DFT results

| Crystal | Symmetry | Case | Functional | Remark | Smallest-magnitude principal value of the ¹¹⁵In hyperfine tensor [MHz] | Intermediate-magnitude principal value of the ¹¹⁵In hyperfine tensor [MHz] | Principal ¹¹⁵In hyperfine coupling constant of largest magnitude [MHz] |
|---|---|---|---|---|---|---|---|
| bixbyite In₂O₃ | Ia3̄ | V(In)–V(O) center, charge 0, spin 1/2, on the In site with 6 O at a mean 2.19 Å, about C1 symmetry, nucleus: In with 6 O at 2.13 to 2.25 Å, 2.25 Å from the atom with the most spin | HSE06 hybrid DFT | this charge is never the stable one; the isotropic part lacks core polarization | -62.1 | -64.2 | -70.4 |